When tetragonal Fe9PtPd2 (P4/mmm, No. 123) (-0.5% isotropic strain within the (001) plane) is calculated with DFT (PBEsol), the volume per atom is 12 Å3/atom. We ran r2SCAN meta-GGA on BeZn3S4 (P3m1) and found that its volume per atom is 18 Å3/atom. We ran PET-MAD-S 1.6 (machine-learned potential) on Cd2Zn2Se2TeS (P3m1) (on the lattice of Hg2Zn2Se2TeS) (remark: without LO-TO splitting) and found that its highest phonon wavenumber at q = 0 (without LO–TO splitting) is 301 cm^-1. We ran WC on orthorhombic Fe4Co3Pd (Cmmm, No. 65) (in the Fe4Co3Ni lattice) and found that its net spin moment is 2.1 μ_B/atom.